Simulation summary

| compound | case | functional | remark | mean length of the stretching bonds [Å] | Cartesian force constant between the bond's two atoms (along the bond) [eV/Å²] | hydrogen-bond length from H to O [Å] |
|---|---|---|---|---|---|---|
| amorphous SiO2 with a surface OH density of 4.1 nm⁻² | band of the O-H stretch of weakly hydrogen-bonded OH bonded to Si (one mode per cell) at the reacting site before the step O-H* + O-Ru(C5H5)* → (O)2Ru* + CpH (earlier: RuCp2 binds at O-H and loses Cp as CpH), 1.5 nm² per periodic cell | r2SCAN+rVV10 | one small patch, and a learned potential made the glass | 0.965 | 48.1 | 2.27 |